Simulation summary

TlGaPAs (space group R3m), on the lattice of InGaPAs by PBEsol -> density of states within about 0.2 eV of the Fermi level 0.032 states/eV per atom
Rb3LuCl6 (space group R-3) by r2SCAN+D3(BJ)-ATM -> volume 34 Å³ per atom
FrRb2Ag3As2 (space group R-3m) by PBEsol -> elastic constant C33 41.95 GPa, elastic constant C44 13.95 GPa, Poisson's ratio (Hill average) 0.290, longitudinal speed of sound in a polycrystal 2.562 km/s, transverse speed of sound in a polycrystal 1.393 km/s, elastic Debye temperature 149.1 K
V2W2O11 (space group R-3m) by r2SCAN+D3(BJ) -> volume 14 Å³ per atom
Rb2TiCl2Br4 (space group C2/m) by LDA (remark: doubtful) -> hole mass (harmonic mean over directions) 2.000 m_e
Ca3GeF2 (space group Cmcm) by HSE06 -> lowest optical phonon at the zone centre (negative if imaginary) 62.88 cm⁻¹
AgAlGeSe4 (space group I-4) by PBEsol -> long-wavelength refractive index (mean over directions) 2.972
NiIn2 (space group Fm-3m) by rSCAN (remark: doubtful) -> density of states within about 0.4 eV of the Fermi level 0.394 states/eV per atom
Ta4AlGe (space group I422) by HSE06 -> volume 17 Å³ per atom
CsInCdBr6 (space group P312) by MACE-MPA-0 (machine-learned potential) -> elastic constant C44 4.32 GPa, Poisson's ratio (Hill average) 0.314, longitudinal speed of sound in a polycrystal 2.287 km/s, transverse speed of sound in a polycrystal 1.191 km/s, elastic Debye temperature 114.3 K
RbIBrCl (space group R3m) by HSE06 (remark: doubtful: it includes the strain energy of another functional's geometry) -> energy of mixing from RbIBr2 and RbICl2 in the R-3m structure 3.124 meV/atom
MgZnO2 (space group C2/m), -3% uniaxial strain along [010], other dimensions held by mBJ -> calculated band gap 4.2 eV [measured: Mg0.5Zn0.5O (alloy): band gap 4.5 eV (film, metastable solid solution)]